First-principles data

trigonal Al5InP6 [P3m1], neutral phosphorus vacancy (site 5 of 6), 48-atom cell by r2SCAN -> mean outward shift of the defect site's first shell of neighbours -0.131 Å, largest shift of a host atom 0.370 Å
orthorhombic IrNiSi2 [Pmc21] by r2SCAN -> energy of formation -0.6 eV/atom
FeNi3, slab cut parallel to the (111) plane, about 8 Å thick, with Co for the outermost Ni by PBE -> work function 5.1 eV
hexagonal AgCo [P-6m2], (11-20) face, 6.7 Å film by PBEsol -> mean distance to the nearest neighbour 2.441 Å, distance between the film's outermost nuclei 5.712 Å, shortest distance between two atoms 2.204 Å